{"formula": "ordered W0.5Mo0.5S2", "case": "ultrathin sheet, uniaxial strain of +2% in the sheet plane, transverse to the shortest primitive vector, no Poisson relaxation", "xc": "MACE-MPA-0 (machine-learned potential)", "elastic strain energy [meV atom⁻¹]": 5.329, "uniaxial stress as force per unit width (positive for tension) [N/m]": 2.828}
{"formula": "B2 Co1 Fe1", "sg": "P21/m, no. 11", "case": "-2% (100) biaxial strain", "xc": "PBEsol", "cell length a [angstrom]": 3.998, "b [angstrom]": 2.942, "lattice constant c [angstrom]": 5.078, "crystallographic density Dx [g/cm^3]": 7.583, "mean nearest-neighbour (NN) spacing [angstrom]": 1.936, "distance from cobalt to the closest atom in its first coordination shell [angstrom]": 2.064}
{"formula": "Cs2 F2 H2 Mg1", "sg": "I4/mmm, no. 139", "case": "+3% [001] uniaxial strain", "xc": "PBEsol", "cell length a [angstrom]": 4.194, "lattice constant c [angstrom]": 15.06, "crystallographic density Dx [g/cm^3]": 4.139, "mean nearest-neighbour (NN) spacing [angstrom]": 2.292, "distance from magnesium to the closest atom in its first coordination shell [angstrom]": 1.967, "largest Mg–ligand distance in the first coordination shell [angstrom]": 2.097}
{"formula": "LaYS3 (lanthanum yttrium sulfide)", "sg": "P3m1, no. 156", "case": "-0.5% [11-20] uniaxial strain", "xc": "MACE-MPA-0+D3(BJ) (machine-learned potential)", "elastic strain energy [meV atom⁻¹]": 0.043, "uniaxial stress (tension positive) [GPa]": -0.114}